Computed values

Within ωB97M-V/SMD//B3LYP-D4, TS2 for H3O⁺-promoted hydrolytic cleavage of the In–P bond of In(OH)2(H2O)–PH2, a cluster model of InP, in water (1 further explicit water, etchant at 1 mol/L, hydrolysis; at this point: In-P breaks) is found to have a In-P Wiberg bond order (bond to the leaving group) of 0.12, an intrinsic atomic orbital charge on the central In of 1.61 e and an intrinsic atomic orbital charge on the leaving P of 0.07 e.
the first transition state for acid hydrolysis with H3O⁺ of the InP cluster model In(OH)2(H2O)-PH2 at its In-P bond, in water (3 further explicit waters, etchant at 1 mol/L, hydrolysis; at this point: 3 H transfers) was studied in ωB97M-V/SMD//B3LYP-D4, where its In-P Wiberg bond order (bond to the leaving group) equals 0.74, its intrinsic atomic orbital charge on the central In equals 1.44 e and its intrinsic atomic orbital charge on the leaving P equals -0.04 e.